Calculations on tetragonal Zn2KCs2F7 (space group I4/mmm) with DFT-r2SCAN yield an in-plane (ab) hole effective mass of 2.2 m_0.
With DFT-r2SCAN, we obtain for triclinic LaBO3 (space group P-1) a hole mass along an axis tilted 12° from [10−1] of 1.8 m_0, a hole mass along an axis tilted 19° from [1−11] of 2.3 m_0 and a hole mass along an axis tilted 18° from [111] of 38 m_0.